Computed values

[rev-vdW-DF2] ligand dissociation step Ru(hfac)(CO)(a) → Ru(CO)(a) + hfac(a) at the (0001) face of Ru, hfac: hexafluoroacetylacetonate (remark: this method puts whole depositions too far uphill): reaction energy at infinite separation of the adsorbed species = 0.11 eV
[rev-vdW-DF2//r2SCAN+rVV10] clean molybdenum (110) surface, reaction Hf(NMe2)4 → C8H23HfN4* + H* (by C-H scission; Hf(NMe2)4 = tetrakis(dimethylamido)hafnium) at a full inhibitor layer of 3-hexyne (bound by hexyne → C6H9* + ½ H2; 3.3 per nm²), 1.54 nm² supercell (remark: not checked against measurements; a product has no bond to the surface, and might desorb): reaction energy from the separated reactants to the adsorbed products = 0.27 eV